Calculated properties

Task: estimate the DFT-r2SCAN result for a Ga atom (with a share of the trapped electrons; neighbours O at 1.89, 1.90 and 1.90 Å; nearest metal Ga at 2.45 Å; 1.54 Å from the defect) at an O vacancy holding one H (charge -1; as H on metal; the missing O was bonded to 3 Ga; nearest metals Ga at 1.5 Å, Ga at 1.7 Å, Ga at 2.0 Å, Ga at 3.1 Å and Ga at 3.3 Å) in a-Ga₂O₃ (remark: such values missed their lab check; a learned potential made the glass; metals trap two of the electrons).
Answer: C_Q (e²qQ/h) of ⁷¹Ga -24.5 MHz and EFG tensor asymmetry 0.34